MoN(CO) adsorbed on Mo/N-terminated β-Mo2N(001) by rev-vdW-DF2 → Mo-N bond length within the adsorbate 1.77 Å